Calculated properties

La<sub>6</sub>N<sub>4</sub>TeS (space group C2/m) by MACE-MPA-0 (machine-learned potential) (remark: without LO-TO splitting) -> highest Γ-point phonon frequency 306 1/cm